formula & symmetry & theory & result \\
\hline
CaScPt₂Ga₂ & P-3m1, No. 164 & DFT-r2SCAN & absolute value of eQV_zz/h at the scandium nucleus 1.73 MHz; highest pure quadrupole resonance frequency of scandium 0.372 MHz; electric field gradient (EFG) Vzz at gallium nuclei 14.4 ×10²¹ V/m²; electric field gradient asymmetry η at the gallium nucleus 0.00; absolute value of eQV_zz/h at the gallium nucleus 59.4 MHz; highest pure quadrupole resonance frequency of gallium 29.7 MHz \\
CrPd₁₄Ge & P4/mmm, No. 123 & DFT-r2SCAN & absolute value of eQV_zz/h at the germanium nucleus 10.2 MHz; highest pure quadrupole resonance frequency of germanium 1.70 MHz \\
CaPd₃Al₂ & P6/mmm, No. 191 & DFT-r2SCAN & absolute value of eQV_zz/h at the palladium nucleus 116 MHz; highest pure quadrupole resonance frequency of palladium 33.7 MHz; electric field gradient (EFG) Vzz at aluminum nuclei -2.51 ×10²¹ V/m²; electric field gradient asymmetry η at the aluminum nucleus 0.00; absolute value of eQV_zz/h at the aluminum nucleus 8.89 MHz; highest pure quadrupole resonance frequency of aluminum 2.67 MHz \\
CsSrHgI5 & C2/c & r2SCAN+rVV10 & absolute value of eQV_zz/h at the strontium nucleus 36.7 MHz; highest pure quadrupole resonance frequency of strontium 6.10 MHz \\
Ca₂YbAsCl₃ & P4/mmm, No. 123 & r2SCAN+rVV10 & absolute value of eQV_zz/h at the arsenic nucleus 1.26 MHz; highest pure quadrupole resonance frequency of arsenic 0.629 MHz \\
ordered KBa₀.₅Sr₀.₅I₃ & R3, No. 146 & r2SCAN+rVV10 & absolute value of eQV_zz/h at the strontium nucleus 2.71 MHz; highest pure quadrupole resonance frequency of strontium 0.451 MHz \\
CPONCl2 & P21/c & r2SCAN+rVV10 & absolute value of eQV_zz/h at the oxygen nucleus 4.09 MHz; highest pure quadrupole resonance frequency of oxygen 1.21 MHz; electric field gradient (EFG) Vzz at nitrogen nuclei 4.98 ×10²¹ V/m²; electric field gradient asymmetry η at the nitrogen nucleus 0.25; absolute value of eQV_zz/h at the nitrogen nucleus 2.46 MHz; highest pure quadrupole resonance frequency of nitrogen 2.00 MHz \\
Ca2NiIrN2 & P42/mnm & DFT-r2SCAN & absolute value of eQV_zz/h at the nitrogen nucleus 1.94 MHz; highest pure quadrupole resonance frequency of nitrogen 1.49 MHz \\
Sr₂Ni₄GeP₃ & P-4m2, No. 115 & DFT-r2SCAN & absolute value of eQV_zz/h at the germanium nucleus 71.4 MHz; highest pure quadrupole resonance frequency of germanium 11.9 MHz \\
LaCrMoO₆ & P-31c, No. 163 & r2SCAN+U & absolute value of eQV_zz/h at the chromium nucleus 0.100 MHz; highest pure quadrupole resonance frequency of chromium 0.050 MHz; electric field gradient (EFG) Vzz at molybdenum nuclei 2.70 ×10²¹ V/m²; electric field gradient asymmetry η at the molybdenum nucleus 0.00; absolute value of eQV_zz/h at the molybdenum nucleus 1.44 MHz; highest pure quadrupole resonance frequency of molybdenum 0.432 MHz \\
HfBr₂Cl₆ & C2/c, No. 15 & r2SCAN+rVV10 & absolute value of eQV_zz/h at the bromine nucleus 976 MHz; highest pure quadrupole resonance frequency of bromine 488 MHz \\
TaNb₄C₄ & I4/m, No. 87 & DFT-r2SCAN & absolute value of eQV_zz/h at the niobium nucleus 27.7 MHz; highest pure quadrupole resonance frequency of niobium 4.47 MHz; electric field gradient (EFG) Vzz at carbon nuclei 0.56 ×10²¹ V/m²; electric field gradient asymmetry η at the carbon nucleus 0.66 \\
ScNiGa₃ & Pnma, No. 62 & DFT-r2SCAN & absolute value of eQV_zz/h at the nickel nucleus 4.50 MHz; highest pure quadrupole resonance frequency of nickel 2.37 MHz \\
BaLaBiO4 & Imma & DFT-r2SCAN & absolute value of eQV_zz/h at the lanthanum nucleus 111 MHz; highest pure quadrupole resonance frequency of lanthanum 23.8 MHz; electric field gradient (EFG) Vzz at bismuth nuclei -7.58 ×10²¹ V/m²; electric field gradient asymmetry η at the bismuth nucleus 0.85; absolute value of eQV_zz/h at the bismuth nucleus 77.3 MHz; highest pure quadrupole resonance frequency of bismuth 12.1 MHz \\
CaMg4Ag2 & P42/mnm & DFT-r2SCAN & absolute value of eQV_zz/h at the magnesium nucleus 4.76 MHz; highest pure quadrupole resonance frequency of magnesium 1.41 MHz; electric field gradient (EFG) Vzz at silver nuclei 6.54 ×10²¹ V/m²; electric field gradient asymmetry η at the silver nucleus 0.18 \\
SrMnRuAs₂ & I-4m2, No. 119 & DFT-r2SCAN & absolute value of eQV_zz/h at the manganese nucleus 25.7 MHz; highest pure quadrupole resonance frequency of manganese 7.21 MHz; electric field gradient (EFG) Vzz at ruthenium nuclei 2.51 ×10²¹ V/m²; electric field gradient asymmetry η at the ruthenium nucleus 0.20; absolute value of eQV_zz/h at the ruthenium nucleus 27.9 MHz; highest pure quadrupole resonance frequency of ruthenium 8.30 MHz \\
Hf₂Pd₂GaSb & I-42d, No. 122 & DFT-r2SCAN & absolute value of eQV_zz/h at the gallium nucleus 5.03 MHz; highest pure quadrupole resonance frequency of gallium 2.52 MHz; electric field gradient (EFG) Vzz at antimony nuclei 2.13 ×10²¹ V/m²; electric field gradient asymmetry η at the antimony nucleus 0.00; absolute value of eQV_zz/h at the antimony nucleus 27.9 MHz; highest pure quadrupole resonance frequency of antimony 8.37 MHz \\
GaBr & C2/m, No. 12 & r2SCAN+rVV10 & absolute value of eQV_zz/h at the bromine nucleus 198 MHz; highest pure quadrupole resonance frequency of bromine 99.2 MHz \\
K₂Na₃Pb & R-3m, No. 166 & DFT-r2SCAN & absolute value of eQV_zz/h at the sodium nucleus 3.38 MHz; highest pure quadrupole resonance frequency of sodium 1.70 MHz; electric field gradient (EFG) Vzz at lead nuclei 12.3 ×10²¹ V/m²; electric field gradient asymmetry η at the lead nucleus 0.00 \\
CaAu₂AlSi & I-4m2, No. 119 & DFT-r2SCAN & absolute value of eQV_zz/h at the aluminum nucleus 5.17 MHz; highest pure quadrupole resonance frequency of aluminum 1.55 MHz; electric field gradient (EFG) Vzz at silicon nuclei -1.02 ×10²¹ V/m²; electric field gradient asymmetry η at the silicon nucleus 0.00 \\
double perovskite La₂CoPtO₆ & - & r2SCAN+U & absolute value of eQV_zz/h at the cobalt nucleus 90.4 MHz; highest pure quadrupole resonance frequency of cobalt 19.2 MHz \\
CuInSeS & Cc, No. 9 & DFT-r2SCAN & absolute value of eQV_zz/h at the sulfur nucleus 10.0 MHz; highest pure quadrupole resonance frequency of sulfur 5.46 MHz \\
CaGa3 & P63/mmc & DFT-r2SCAN & absolute value of eQV_zz/h at the gallium nucleus 4.43 MHz; highest pure quadrupole resonance frequency of gallium 2.25 MHz \\
brannerite-type CuV2O6 & C2/m & DFT-r2SCAN & absolute value of eQV_zz/h at the vanadium nucleus 6.15 MHz; highest pure quadrupole resonance frequency of vanadium 1.30 MHz \\